{"formula": "CHCF adsorbed on the Ir(111) surface", "xc": "detailed balance with unit sticking on optB88-vdW//rev-vdW-DF2", "remark": "the same calculation in rev-vdW-DF2 missed its lab check on binding energies", "base-10 logarithm of the desorption rate constant in s⁻¹ at 200 °C": -20.2, "base-10 logarithm of the desorption rate constant in s⁻¹ at 300 °C": -13.6, "base-10 logarithm of the desorption rate constant in s⁻¹ at 400 °C": -9.0}